Simulation summary

| compound | symmetry | system | method | remark | VBM depth below vacuum [eV] |
|---|---|---|---|---|---|
| AuI (101) surface | P4₂/ncm | half a layer of Au termination above I, from the bulk band edges | hybrid DFT (HSE06) | - | 5.72 |
| K₂TeOF₄ (010) surface | Cmcm | K termination above TeF₄, from the bulk band edges | DFT (r2SCAN) | - | 5.83 |
| YNb3S6 | P63/mcm | (0001) surface, ending in half a plane of Y over 3 S, from the bulk band edges | hybrid DFT (HSE06) | - | 2.31 |
| Al₂Te₅ (10-1) surface | C2/m | half a layer of Te termination above Te and Te, from the bulk band edges | hybrid DFT (HSE06) | - | 5.06 |
| U(P2S6)2 | I41/a | (110) surface, ending in half a plane of S over half a plane of S, S, P, P, S, S, S, U, S, S, S, P, P, S and 2 S, from the bulk band edges | hybrid DFT (HSE06) | - | 7.10 |
| MgTa₂N₄ (130) surface | Cmcm | N termination above Mg, from the bulk band edges | hybrid DFT (HSE06) | - | 5.25 |
| Na₂Mg₂FeH₈ (010) surface | Pbam | H termination above NaH, from the bulk band edges | hybrid DFT (HSE06) | - | 5.12 |
| C₈H₈DyNO₉ (100) surface | P-1 | H (out of HO) termination above H, H, O (out of HO) and CH, from the bulk band edges | hybrid DFT (HSE06) | 4f levels left out | 6.15 |
| Ba₅Sb₃F (001) surface | I4/mcm | half a layer of SbF termination above 2 Ba, from the bulk band edges | r2SCAN+rVV10 | - | 3.68 |
| Cd₃BeTe₄ (110) surface | P-43m | Te termination above 2 Cd, from the bulk band edges | r2SCAN+rVV10 | - | 5.48 |
| CdI2-type GeI2 | P-3m1 | (10-10) surface, ending in I over Ge, from the bulk band edges | hybrid DFT (HSE06) | - | 6.19 |
| cristobalite-like BPO₄ (112) surface | - | half a layer of O termination above 2 O and BP, from the bulk band edges | hybrid DFT (HSE06) | - | 11.45 |